SnSrTi2O6 (Fm-3m) by DFT (PBEsol) => lowest optical phonon frequency at Γ (imaginary shown as negative) -153.0 cm-1, mean high-frequency relative permittivity 7.940, direction-averaged n(0) 2.818, n_e − n_o 0.000
Ba2ZrTiO6 (P4/mmm), -1.5% biaxial strain in the (110) plane by rigid-ion Morse (force field) => energy relative to the unstrained structure 6.099 meV/atom, average in-plane stress (σ_xx + σ_yy)/2 (tensile > 0) -4.887 GPa
FeTeO4 (Cmmm) by hybrid DFT (HSE06) (remark: not the ground state) => net magnetization 0.7 μ_B/atom
delta-WN by DFT (PBEsol) => DOS within ~0.2 eV of E_F 0.495 states/eV per atom, average band velocity magnitude at E_F 7.278 10⁵ m/s, modulus of rigidity (Hill average) 182.3 GPa, VRH-averaged elastic modulus E 476.3 GPa, C11 696.3 GPa, C12 212.9 GPa [observed: WN (phase not stated): Young's modulus = 390 GPa (single crystal)]